Computed values

Formula	Functional	d(Rh–O) of the new bond in the first product [Å]	Mayer bond order of the new Rh-O bond in the first product	Hirshfeld partial charge on the Rh atom of the first product [e]	r(H–Cl) for the bond formed in the second product [Å]	Mayer bond order (MBO) of the newly formed H–Cl bond in the second product
gas-phase conversion of RhCl(PF3)2 to Rh(OOH)(PF3)2 via protonolysis by H2O2 with release of HCl	ωB97X-D3(BJ)	1.98	0.95	0.11	1.28	0.99